tungsten disulfide (WS2), tungsten recoil atom, 2H, bonded to 6 S, 150-atom periodic cell, 0 K, lattice optimised with r2SCAN+rVV10, four-index PKA direction [0.69 0.31 -1 -0.51], 31° from the closest bond, path 1.2 Å from the S atom lying 2.1 Å ahead / r²SCAN molecular dynamics / peak kinetic energy of the most energetic secondary recoil for a primary recoil of 6.91 eV: 1.1 eV / peak kinetic energy of the most energetic secondary recoil for a primary recoil of 11.9 eV: 2.3 eV / peak kinetic energy of the most energetic secondary recoil for a primary recoil of 14.3 eV: 2.5 eV / peak kinetic energy of the most energetic secondary recoil for a primary recoil of 15.7 eV: 3.8 eV / peak kinetic energy of the most energetic secondary recoil for a primary recoil of 17.2 eV: 3.1 eV
disilicon dinitride oxide (Si2N2O), silicon recoil atom, sinoite structure, axes c < b < a, bonded to 3 N and 1 O, 200-atom cell at 0 K, recoil about 3° off [100] and 59° from pointing at a bonded neighbour, passing 1.5 Å from the N atom 0.9 Å ahead / r²SCAN molecular dynamics / peak kinetic energy of the most energetic secondary recoil for a primary recoil of 11.9 eV: 2.4 eV / peak kinetic energy of the most energetic secondary recoil for a primary recoil of 14.3 eV: 2.3 eV / peak kinetic energy of the most energetic secondary recoil for a primary recoil of 17.2 eV: 2.2 eV / peak kinetic energy of the most energetic secondary recoil for a primary recoil of 20.6 eV: 2.9 eV / peak kinetic energy of the most energetic secondary recoil for a primary recoil of 24.8 eV: 4.2 eV / peak kinetic energy of the most energetic secondary recoil for a primary recoil of 29.7 eV: 2.8 eV
gallium antimonide (GaSb) [F-43m], gallium recoil atom, PKA bonded to 4 Sb, 144-atom supercell, 0 K, recoil along [0.27 -0.77 1], 48° from the direction to a bonded neighbor, impact parameter 1.1 Å relative to the Ga atom 4.2 Å ahead / r²SCAN molecular dynamics / peak kinetic energy of the most energetic secondary recoil for a primary recoil of 6.91 eV: 1.2 eV / peak kinetic energy of the most energetic secondary recoil for a primary recoil of 7.57 eV: 0.7 eV / peak kinetic energy of the most energetic secondary recoil for a primary recoil of 8.29 eV: 0.8 eV